| crystal | case | theory | r_min(Ir–N), centre to ligand [Å] | longest iridium-nitrogen distance from centre to ligand [Å] | IAO atomic charge at the Ir center [e] | net Bader charge on the Ir center [e] |
|---|---|---|---|---|---|---|
| gaseous Ir(iPr-fmd)3 | iPr-fmd: N,N'-diisopropylformamidinato | PBE0-D3(BJ) | 2.067 | 2.094 | 0.97 | 1.29 |